Calculated properties

formula & symmetry & method & result \\
\hline
monoclinic FeLaN$_{3}$ & No. 12 & r2SCAN & highest spin moment in any atom-centred sphere 1.79 μ_B \\
tetragonal Cu$_{5}$Sc$_{4}$Sr & No. 123 & r2SCAN & worst-axis resistivity scaling figure of merit ρ$_{0}$ × λ 25.6 ×10⁻¹⁶ Ω m² \\
Y6Ge3AsS2 & C2/m & r2SCAN & G-modulus 37.4 GPa; E-modulus 96.4 GPa; Poisson coefficient 0.29; crystal density 5.13 g/cm³; bulk modulus under hydrostatic loading 75.5 GPa; universal anisotropic index 2.1 \\
La2Ni3PtP4 & P-4m2 & r2SCAN & reflectivity at 450 nm 44 %; reflectivity at 550 nm 45 %; reflectivity at 633 nm 50 %; reflectivity at 650 nm 50 % \\
Lu(CH3ON)2(HCO2)3 & C2 & r2SCAN & per-atom electron population of the occupied Lu(4f) states 14; occupied Lu 4f band centre relative to the VBM -1.86 eV; per-atom electron population of the occupied C(2p) states 2.0; occupied C 2p band centre relative to the VBM -5.70 eV; per-atom electron population of the occupied O(2p) states 4.7; occupied O 2p band centre relative to the VBM -2.86 eV \\
monoclinic Ga$_{2}$P$_{2}$Sr & No. 10 & r2SCAN & average partial charge on strontium by Bader partitioning 1.44 e; average partial charge on gallium by Bader partitioning 0.60 e; average partial charge on phosphorus by Bader partitioning -1.31 e \\
LiCuMnCl4 & Imma & r2SCAN+U shifted to the HSE06 gap & n$_{a}$(589 nm) 1.87; refractive index n$_{b}$ at 589 nm 1.86; refractive index n in the crystallographic c direction at λ = 589 nm 1.87 \\
hexagonal InMg$_{2}$Ni$_{3}$ & No. 194 & r2SCAN & small-sphere absorption in water over the 400–700 nm range 20 μm²/μm³; small-sphere absorption in water over the 700–1350 nm range 4.8 μm²/μm³ \\